Simulation summary

vdW-DF-cx run on NiFe₇N₂ [#123] finished: calculated band-gap energy = 0.00 eV
AM05 run on YAlO₃ [#74] finished: calculated band-gap energy = 4.38 eV
GW (G₀W₀@PBE) run on ordered InGa₀.₅Al₀.₅O₃ [#146] finished: calculated band-gap energy = 3.68 eV
PBE0 run on ordered Ge₁.₅Si₁.₅N₄ [#174] finished: calculated band-gap energy = 5.19 eV
GW (G₀W₀@PBE) run on h-BN, -3% biaxial (0001) strain at constant perpendicular cell length finished: calculated band-gap energy = 5.48 eV [observed: unstrained BN (hexagonal, P63/mmc): band gap = 6.4 eV (approximate)]
PBE0 run on ZnSe [#186], at the lattice parameters of ZnS finished: calculated band-gap energy = 3.73 eV [observed: unstrained ZnSe (wurtzite, P63mc): band gap = 2.8 eV (0 K, direct)]
r²SCAN run on C₂Si₃ [#8], uniaxial [100] strain of -3.6% finished: calculated band-gap energy = 0.00 eV
B3LYP run on LaAlO₃ [#156] finished: calculated band-gap energy = 4.35 eV [observed: LaAlO3 (perovskite): band gap = 5.6 eV (d-state bandgap)]